formula	space group	method	mean density of states in a window of roughly ±0.2 eV centred on E_F [states/eV per atom]
monoclinic Co₂Cu₂Al₃	C2/m	LDA	0.641